PBEsol ΔSCF on HSE06 geometries predicts that an Al atom (bonded to 5 O at 1.77 to 2.07 Å; 3.6 Å from the defect's centre; 4.4 Å into the amorphous Al2O3 from the interface) at an O vacancy (charge 0; 3.5 Å into the amorphous Al2O3 from the interface) in a stack of Al2O3 on Ge(001) (remark: atoms' shifts narrowly missed their lab check; one small model of the interface; the frozen core made Al's shifts 12% off in test molecules) has a defect-induced shift in the Al 2p binding energy of the same atom of 0.13 eV, an initial-state part of the defect-induced Al 2p BE shift (same atom, with vs. without the defect) of 0.17 eV and an Al 2p chemical shift due to final-state effects, relative to the same atom in the defect-free system of -0.04 eV.